Calculations on polar orthorhombic (Pca21) Hf0.5Zr0.5O2 with Ce on 6.25% of the cation sites ((001) film at 0% biaxial strain, one quasi-random Hf15Zr15Ce2O64 cell, uniform polarization reversal with the polar and spacer layers swapping roles) with LDA (remark: not checked against measurements) yield an energy barrier for polarization reversal of 46.1 meV per formula unit, a total energy change on polarization reversal with the dopant configuration frozen of -0.3 meV per formula unit and a ferroelectric polarization Ps along c, half of the total reversal 2P_s of 53.5 μC/cm². With r2SCAN+rVV10, we obtain for o-HfO2:Ce (Pca2₁, 6.25% of cations) with the dopants filling successive neighbouring cation planes stacked along [010] (stress: 0, cell: Hf30Ce2O64, polarization reversal path: lowest found without constraints, formula units switched: 32) (remark: not checked against measurements) an energy barrier for polarization reversal of 61.6 meV per formula unit. Calculations on Gd-doped wurtzite AlN with Gd on 8.33% of cation sites ((0001)-oriented film at 0% epitaxial strain, biaxial, one Al44Gd4N48 special quasirandom structure, uniform switching through the hexagonal layered (h-BN-type) phase) with LDA (remark: not checked against measurements) yield an energy barrier for polarization reversal of 392.9 meV per formula unit and a total energy change on polarization reversal with the dopant configuration frozen of 0.6 meV per formula unit. With GGA-PBEsol, we obtain for wurtzite GaN with Mg on 4.17% of the cation sites and Nb on 2.08% of the cation sites (stress-free, one quasi-random Ga45Mg2NbN48 cell, uniform polarization reversal through the layered hexagonal structure) (remark: not checked against measurements) an energy barrier for polarization reversal of 409.9 meV per formula unit, a total energy change on polarization reversal with the dopant configuration frozen of 0.4 meV per formula unit and a ferroelectric polarization Ps along c, half of the total reversal 2P_s of 132.1 μC/cm². With LDA, we obtain for Zn-Zr co-doped wurtzite GaN with 8.33% Zn and 8.33% Zr on the cation sites (zero stress, one Ga40Zn4Zr4N48 SQS supercell, best unconstrained minimum-energy path found for switching 48 f.u.) (remark: not checked against measurements) an energy barrier for polarization reversal of 107.7 meV per formula unit. With r2SCAN+rVV10, we obtain for Y-doped wurtzite GaN with Y on 8.33% of cation sites ((0001)-oriented film at -3% epitaxial strain, biaxial, one Ga44Y4N48 special quasirandom structure, uniform switching through the hexagonal layered (h-BN-type) phase) (remark: not checked against measurements) an energy barrier for polarization reversal of 620.4 meV per formula unit and a total energy change on polarization reversal with the dopant configuration frozen of 0.3 meV per formula unit. With GGA-PBEsol, we obtain for polar orthorhombic (Pca21) ZrO2 with Ce on 12.5% of the cation sites (zero external stress, single Zr28Ce4O64 SQS cell, concerted ferroelectric switching via tetragonal geometry) (remark: not checked against measurements) an energy barrier for polarization reversal of 22.3 meV per formula unit, a total energy change on polarization reversal with the dopant configuration frozen of 2.8 meV per formula unit and a ferroelectric polarization Ps along c, half of the total reversal 2P_s of 48.0 μC/cm². Calculations on Mg-Ti co-doped wurtzite AlN with 8.33% Mg and 8.33% Ti on the cation sites (zero stress, one Al40Mg4Ti4N48 SQS supercell, best unconstrained minimum-energy path found for switching 48 f.u.) with r2SCAN+rVV10 (remark: not checked against measurements) yield an energy barrier for polarization reversal of 79.3 meV per formula unit. Calculations on polar orthorhombic (Pca21) ZrO2 with Sb on 12.5% of the cation sites and compensating vacancies on 3.12% of the O sites (zero stress, single Zr28Sb4O62 SQS cell, homogeneous polarization switching with polar and spacer layers interchanged) with r²SCAN (remark: not checked against measurements) yield an energy barrier for polarization reversal of 39.0 meV per formula unit, a total energy change on polarization reversal with the dopant configuration frozen of 35.1 meV per formula unit and a ferroelectric polarization Ps along c, half of the total reversal 2P_s of 35.7 μC/cm². With HSE06 on r2SCAN+rVV10 geometries, we obtain for Mg-doped wurtzite ZnO with Mg on 16.7% of cation sites ((0001) film, εxx = εyy = +1%, single SQS cell (Zn40Mg8O48), lowest unconstrained switching pathway found, 48 f.u. switched) (remark: not checked against measurements) an energy barrier for polarization reversal of 53.1 meV per formula unit. With r²SCAN, we obtain for wurtzite Ga0.75Sc0.25N with In on 2.08% of the cation sites (stress-free, one quasi-random Ga35Sc12InN48 cell, lowest unconstrained path found for polarization reversal in 48 formula units) (remark: not checked against measurements) an energy barrier for polarization reversal of 91.0 meV per formula unit. With LDA, we obtain for polar orthorhombic (Pca21) ZrO2 with Mo on 6.25% of the cation sites and compensating vacancies on 3.12% of the cation sites (stress-free, one quasi-random Zr29Mo2O64 cell, lowest unconstrained path found for polarization reversal in 32 formula units) (remark: not checked against measurements) an energy barrier for polarization reversal of 21.8 meV per formula unit. With r²SCAN, we obtain for B-doped wurtzite AlN with B on 4.17% of cation sites ((0001)-oriented film at -3% epitaxial strain, biaxial, one Al46B2N48 special quasirandom structure, uniform switching through the hexagonal layered (h-BN-type) phase) (remark: not checked against measurements) an energy barrier for polarization reversal of 650.1 meV per formula unit and a total energy change on polarization reversal with the dopant configuration frozen of 0.0 meV per formula unit. With GGA-PBEsol, we obtain for polar orthorhombic (Pca21) HfO2 with Mg on 3.12% of the cation sites and compensating vacancies on 1.56% of the O sites (zero stress, single Hf31MgO63 SQS cell, homogeneous polarization switching with polar and spacer layers interchanged) (remark: not checked against measurements; another path to the same state is lower) an energy barrier for polarization reversal of 97.2 meV per formula unit. With r2SCAN+rVV10, we obtain for polar orthorhombic (Pca21) Hf0.5Zr0.5O2 with Ca on 3.12% of the cation sites and compensating vacancies on 1.56% of the O sites ((111) film, εxx = εyy = -1%, single SQS cell (Zr16Hf15CaO63), lowest unconstrained switching pathway found, 32 f.u. switched) (remark: not checked against measurements) an energy barrier for polarization reversal of 40.9 meV per formula unit. With r2SCAN+rVV10, we obtain for polar orthorhombic (Pca21) ZrO2 with Y on 6.25% of the cation sites and compensating vacancies on 1.56% of the O sites ((001) film at -1% biaxial strain, one quasi-random Zr30Y2O63 cell, uniform polarization reversal with the polar and spacer layers swapping roles) (remark: not checked against measurements) an energy barrier for polarization reversal of 35.6 meV per formula unit, a total energy change on polarization reversal with the dopant configuration frozen of 19.6 meV per formula unit and a ferroelectric polarization Ps along c, half of the total reversal 2P_s of 50.4 μC/cm². With r2SCAN+rVV10, we obtain for polar orthorhombic (Pca21) Hf0.5Zr0.5O2 with Lu on 12.5% of the cation sites and Nb on 12.5% of the cation sites (zero stress, single Hf12Zr12Lu4Nb4O64 SQS cell, homogeneous polarization switching with polar and spacer layers interchanged) (remark: not checked against measurements; another path to the same state is lower) an energy barrier for polarization reversal of 77.8 meV per formula unit. Calculations on wurtzite ZnO with Sr on 25% of the cation sites (stress-free, one quasi-random Zn36Sr12O48 cell, lowest unconstrained path found for polarization reversal in 48 formula units) with LDA (remark: not checked against measurements) yield an energy barrier for polarization reversal of 38.5 meV per formula unit. Calculations on B-Lu co-doped wurtzite AlN with 8.33% B and 8.33% Lu on the cation sites (unstressed, one Al40B4Lu4N48 SQS, uniform polarity inversion across the flat-layer hexagonal state) with r²SCAN (remark: not checked against measurements) yield an energy barrier for polarization reversal of 269.0 meV per formula unit, a total energy change on polarization reversal with the dopant configuration frozen of -11.2 meV per formula unit and a ferroelectric polarization Ps along c, half of the total reversal 2P_s of 132.3 μC/cm². With HSE06 on r2SCAN+rVV10 geometries, we obtain for polar orthorhombic (Pca21) ZrO2 with Ce on 6.25% of the cation sites ((111)-oriented film at +3% epitaxial strain, biaxial, one Zr30Ce2O64 special quasirandom structure, uniform switching through the Pbcm phase, oxygen ions passing through the cation planes) (remark: not checked against measurements) an energy barrier for polarization reversal of 191.7 meV per formula unit. Calculations on ZrO2 in the polar orthorhombic Pca2_1 structure with Gd replacing 6.25% and Ti replacing 3.12% of the cations, charge-balanced by vacancies on 1.56% of the O sites (zero stress, single Zr29Gd2TiO63 SQS cell, homogeneous polarization switching with polar and spacer layers interchanged) with HSE06 on r2SCAN+rVV10 geometries (remark: not checked against measurements) yield an energy barrier for polarization reversal of 20.8 meV per formula unit. Calculations on polar orthorhombic (Pca21) HfO2 with Ti on 18.8% of the cation sites (stress-free, one quasi-random Hf26Ti6O64 cell, lowest unconstrained path found for polarization reversal in 32 formula units) with GGA-PBEsol (remark: not checked against measurements; the saddle is unconfirmed) yield an energy barrier for polarization reversal of 31.8 meV per formula unit. With r²SCAN, we obtain for wurtzite AlN with Sc on 33.3% of the cation sites ((0001) film at -1% biaxial strain, one quasi-random Al32Sc16N48 cell, lowest unconstrained path found for polarization reversal in 48 formula units) (remark: not checked against measurements) an energy barrier for polarization reversal of 63.1 meV per formula unit. With HSE06 on r2SCAN+rVV10 geometries, we obtain for polar orthorhombic (Pca21) Hf0.5Zr0.5O2 with Cr on 6.25% of the cation sites and compensating vacancies on 1.56% of the O sites (zero external stress, single Hf15Zr15Cr2O63 SQS cell, concerted ferroelectric switching via tetragonal geometry) (remark: not checked against measurements; the tetragonal structure is distorted) an energy barrier for polarization reversal of 67.9 meV per formula unit.